DFT results

Crystal & System & Theory & Remark & Reaction energy of the ligand's uptake [eV] \\
\hline
CaF2(111) surface & reaction Ca* + F* + HCl(g) → CaCl* + HF(g) at a top Ca atom (originally bonded to 7 F), periodic surface cell, 1.52 nm² in area & r2SCAN+rVV10 & not checked against measurements & -0.19 \\
HfF4(100) surface & reaction Hf(Me2amd)* + F* + H(Me2amd)(g) → Hf(Me2amd)2* + HF(g) (Me2amd = N,N'-dimethylacetamidinate) at a top Hf atom (originally bonded to 6 F), periodic surface cell, 1.52 nm² in area & rev-vdW-DF2//r2SCAN+rVV10 & not checked against measurements; a state may be metastable & 0.40 \\
adsorbate-free rutile-type SnO2(110) & reaction Sn(tfac)* + Htfac(g) → Sn(tfac)2* + H* (on O) (tfac = trifluoroacetylacetonate) at a top Sn atom (originally bonded to 5 O), periodic surface cell, 1.29 nm² in area & RPBE//r2SCAN+rVV10 & not checked against measurements; a state may be metastable; crowded by its periodic images; sensitive to the slab's thickness & 1.51 \\
α-AlF3(11-20) & reaction Al(CH3)2* + F* + Al(CH3)3(g) → Al(CH3)3* + AlF(CH3)2(g) at a top Al atom (originally bonded to 5 F), periodic surface cell, 1.39 nm² in area & r2SCAN+rVV10 & not checked against measurements; a state may be metastable; includes a rearrangement of the surface & 0.50 \\
F-terminated β-Ga2O3(010) (11.6 F/nm²) & reaction Ga* + NH3(g) → Ga(NH3)* at a top Ga atom (originally bonded to 3 F and 2 O), periodic surface cell, 1.37 nm² in area & r2SCAN+rVV10 & not checked against measurements; the surface is metastable, as it has a lower form & -2.20 \\
HfF4(100) surface with one added formula unit of HfF4 & reaction Hf* + F* + SiH4(g) → HfH* + SiH3F(g) at the added Hf atom (originally bonded to 6 F), periodic surface cell, 1.52 nm² in area & HSE06-D3(BJ)//r2SCAN+rVV10 & not checked against measurements & 0.88 \\
MgCl2(10-14) & reaction Mg(PEt3)* + PEt3(g) → Mg(PEt3)2* at a top Mg atom (originally bonded to 5 Cl), 1.56 nm² cell & HSE06-D3(BJ)//r2SCAN+rVV10 & not checked against measurements; a state may be metastable & -0.17 \\
F-terminated bixbyite In2O3(111) (3.4 F nm⁻²) & reaction In* + F* + C2H6(g) → In(C2H5)* + HF(g) at a top In atom (originally bonded to 3 O and 3 F), periodic surface cell, 1.78 nm² in area & ωB97M-V//r2SCAN+rVV10 & not checked against measurements; a state may be metastable & 2.00 \\
Co(0001) surface with an adatom & reaction Co(CH3COO)* + CH3COOH(g) → Co(CH3COO)2* + 0.5 H2(g) at the added Co atom (originally bonded to 3 Co), periodic surface cell, 1.31 nm² in area & r2SCAN+rVV10 & not checked against measurements & -1.66 \\
fivefold site on the (01-12) surface of GaF3 & reaction GaI* + F* + SiI4(g) → GaI2* + SiFI3(g) at a top Ga atom (originally bonded to 5 F), periodic surface cell, 2.01 nm² in area & HSE06-D3(BJ)//r2SCAN+rVV10 & not checked against measurements; a state may be metastable & -0.37 \\
YF3(010) surface & reaction Y(hfac)2* + F* + Hhfac(g) → Y(hfac)3* + HF(g) at a top Y atom (originally bonded to 8 F), periodic surface cell, 1.66 nm² in area & rev-vdW-DF2//r2SCAN+rVV10 & not checked against measurements; a state may be metastable; crowded by its periodic images & 1.49 \\
NiCl2(10-14) surface & reaction Ni* + en(g) → Ni(en)* (en = ethylenediamine) at a top Ni atom (originally bonded to 5 Cl), periodic surface cell, 1.44 nm² in area & ωB97M-V//r2SCAN+rVV10 & not checked against measurements & -2.23 \\